Computed values

When CdRh2S4 in Fd-3m is calculated with DFT-r2SCAN, the calculated density is 5.58 g/cm3, the decomposition energy (negative if stable) is -7 meV atom⁻¹ and the cohesive energy (E_coh) is 4.08 eV per atom.

When the (100) face of TiGeO4 in Cmmm is calculated with DFT-r2SCAN, the valence band maximum below the vacuum level is 7.82 eV.

We ran DFT-r2SCAN on Na2ZrO3 in C2/m and found that its G is 59 GPa and its Young's modulus is 146 GPa.

We ran r2SCAN+rVV10, against HSE06's band edges on a Li-on-Mg substitution in Mg3ZnSe4 in Pmn21 and found that its acceptor ionization energy is 0.81 eV, its depth of the defect's deepest level from the nearer band edge is 0.81 eV, its acceptor PL peak energy is 1.92 eV and its classical carrier capture barrier ΔE_b is 1.39 eV.

We ran r2SCAN+rVV10 on Nb4HSe8 in P63/mmc and found that its theoretical E_g (direct) is 0.07 eV.

We ran RPA on RPBE's orbitals, for r2SCAN's lowest face on C11b NbSi2 in I4/mmm and found that its surface energy in the random phase approximation is 1.89 J m-2.

We ran r2SCAN+rVV10 on HgSn7S8 in Pmc21 and found that its net magnetic moment μ is 0.00 μB/atom.

We ran r2SCANh on AgBi8Sc7(BO3)16 in P-1 and found that its formation energy from the elements is -2.51 eV per atom.

When AcP in Fm-3m is calculated with DFT-r2SCAN, the net magnetic moment μ is 0.00 μB/atom.

We ran r2SCAN+rVV10 on In4SbAs3 in P21/m and found that its bulk modulus B_0 is 27 GPa.

When strontium monogermanide in Pnma is calculated with DFT-HSE06, the theoretical energy gap is 0.00 eV.

We ran r2SCAN+rVV10 on MoAlSi in Fdd2 and found that its net magnetic moment μ is 0.00 μB/atom.

We ran DFT-r2SCAN on the (110) face of Bi11PtTa3MoO28 in P1 and found that its surface energy γ is 0.56 J m-2.

We ran DFT-r2SCAN on LuScPd in I4122 and found that its G is 34 GPa and its Young's modulus is 91 GPa.

When Mn2FeCo3Si2 in Pn-3m is calculated with DFT-r2SCAN, the maximum local magnetic moment is 2.91 μ_B, the magnetic polarization J is 1.21 T, the absolute DOS spin polarization at E_F is 100 % and the energy gain of the FM state over the most stable alternative spin configuration is 80 meV per magnetic atom.

When NaPuO3 in Pnma is calculated with DFT-r2SCAN, the net magnetic moment μ is 0.60 μB/atom.

When the (0001) face of NaPt3In5Ga in P-3m1 is calculated with r2SCAN+rVV10, the surface energy γ is 0.24 J m-2.

We ran r2SCAN+D4 on BiMoO4Cl in Pca21 and found that its bulk modulus B_0 is 29 GPa.

When Tl6Cd2Br3Cl7 in Pm is calculated with G0W0@r2SCAN (with r2SCAN's spin-orbit coupling added), the theoretical lowest direct G₀W₀ quasiparticle gap including SOC is 3.94 eV and the theoretical E_g,dir − E_g (G0W0+SOC) is 0.13 eV.

We ran DFT-r2SCAN on ScTaW2C4 in P63mc and found that its formation energy from the elements is -0.46 eV per atom.

We ran DFT-r2SCAN on the (21-31) face of Be6BCl3F12 in R-3m and found that its valence band maximum below the vacuum level is 6.83 eV.

We ran DFT-r2SCAN on the (120) surface of Ta5W4C10 in P-1 and found that its work function Φ is 3.96 eV.

We ran r2SCAN+U on CaVO2 in I41/amd and found that its maximum local magnetic moment is 2.21 μ_B, its magnetic polarization J is 0.00 T and its energy gain of the FM state over the most stable alternative spin configuration is -109 meV per magnetic atom.

We ran DFT-HSE06 on RhTaO4 in I41md and found that its theoretical energy gap is 2.72 eV.

We ran DFT-r2SCAN on the (100) face of La4O4SeS2 in Amm2 and found that its surface energy γ is 0.83 J m-2.

We ran DFT-r2SCAN on the (11-20) face of Ba3SnSeS3 in R3m and found that its surface energy γ is 0.39 J m-2.

When beryllium aluminate in P-3m1 is calculated with DFT-r2SCAN, the formation energy from the elements is -3.17 eV per atom. As measured, BeAl2O4 (Pnma) has a formation enthalpy of -549.4 kcal/mol (298 K).

When the (001) face of VNiB3 in I41/amd (without spin polarization) is calculated with DFT-r2SCAN, the surface energy γ is 1.88 J m-2.

We ran RPA, on RPBE's structures on the (0001) face of Ba2PtZn in R3m and found that its ΔE_H* (RPA) is -0.46 eV.

When Tl2Mg2S3 in R-3m is calculated with DFT-HSE06, the theoretical energy gap is 1.76 eV.

We ran DFT-HSE06 on Li3Ga3SiTe4Se4 in P2 and found that its theoretical energy gap is 2.74 eV.

We ran r2SCAN+rVV10 on NaBiTe2 in C2/c and found that its net magnetic moment μ is 0.00 μB/atom.